Simulation summary

Compound; System; Method; Remark; Result
SiH3 on a β-Si3N4(0001) substrate with NH2 and NH areal densities of 6.0 and 6.0 nm⁻², respectively; adsorbed without dissociation, 0.67/nm²; HSE06-D3//r2SCAN+rVV10; not checked against measurements; adsorption energy (negative if bound) -0.32 eV
AsH3 adsorbed on a bare RuAl(110) slab; adsorbed without dissociation, 1.00/nm²; vdW-DF2; "the same calculation in r2SCAN+rVV10 missed its lab check; at best metastable, as a reacted form is lower in r2SCAN+rVV10"; adsorption energy (negative if bound) -0.83 eV
GaMe3 adsorbed on Si(111), with one CH3 on each top Si atom; adsorbed without dissociation, 0.87/nm²; rev-vdW-DF2//r2SCAN+rVV10; not checked against measurements; adsorption energy (negative if bound) -0.38 eV
Al(N(CH3)2)Br2 adsorbed on Al/Sc-terminated Al3Sc(111); -; RPBE//rev-vdW-DF2; the same calculation in rev-vdW-DF2 missed its lab check; "adsorption energy E_ads (negative = bound) -0.80 eV; E_form (ref. Al(s), HBr(g), CH4(g), NH3(g), H2(g)) -0.78 eV"